Formula  Theory  Enthalpy of formation [eV atom⁻¹]
half-Heusler TiPtGe  PBE  -0.87